Computed values

According to HSE06-D3(BJ)//r2SCAN+rVV10, the etch step (*Si)3Si• + CCl4(g) → (*Si)3SiCl + CCl3(g) (the dangling bond taking Cl from CCl4) on H-terminated Si(111) (one H per surface Si atom) (simulation cell of 1.15 nm²) (remark: not checked against measurements) has an energy of adsorption before reaction (negative = favourable) of -0.48 eV, a ΔE_rxn with reactants and products at infinite separation of -1.43 eV, a final-state energy relative to the separated reactants (products still adsorbed) of -1.76 eV and a desorption energy of the gas-phase product of 0.33 eV.

At the RPBE//r2SCAN+rVV10 level, the etch step (*O)3Si(CH3) + HCl(g) → (*O)3SiCl + CH4(g) (HCl replacing CH3) on α-cristobalite SiO2(101) with 4.9 Si-CH3 per nm² (simulation cell of 1.63 nm²) (remark: not checked against measurements) shows an energy of adsorption before reaction (negative = favourable) of 0.03 eV, a ΔE_rxn with reactants and products at infinite separation of -1.06 eV, a final-state energy relative to the separated reactants (products still adsorbed) of -0.99 eV and a desorption energy of the gas-phase product of -0.07 eV.